rev-vdW-DF2 run on (CH3)2NNH2 on CH2CHCHCH2/Mo(110) at a precoverage of 1.8 CH2CHCHCH2/nm², 1.12 nm² cell finished: adsorbate net charge from Bader charge analysis = -0.03 e, adsorption-induced work function shift Δφ = -0.95 eV, highest harmonic wavenumber of the adsorbate = 3286 1/cm
HSE06 hybrid DFT run on magnesium monoxide, C atom occupying an O lattice site (C_O), charge +4, C relaxed off the site, like an interstitial beside a vacancy finished: smallest eigenvalue of the on-site force-constant matrix of C = 27.7 eV/Å², on-site IFC of C (intermediate axis) = 27.7 eV/Å², C self-force constant along the stiffest principal axis = 33.7 eV/Å²